First-principles data

When Pt3SeS3Te2 (P3m1) (P3m1 atomic arrangement with 67% mixed pairs) is calculated with HSE06+D3(BJ) (remark: doubtful: it includes the strain energy of another functional's geometry), the energy relative to the P3m1 ordering with 33% unlike pairs is -13.43 meV atom⁻¹.
When Ga3PAsSb (P3m1) (P3m1 atomic arrangement with 8% mixed pairs) is calculated with r2SCAN meta-GGA, the energy relative to the P3m1 ordering with 33% unlike pairs is -1.182 meV atom⁻¹.
When InAlBAs3 (P3m1) (P3m1 atomic arrangement with 50% mixed pairs) is calculated with GAM (remark: doubtful: it includes the strain energy of another functional's geometry), the energy relative to the P3m1 ordering with 33% unlike pairs is -38.93 meV atom⁻¹.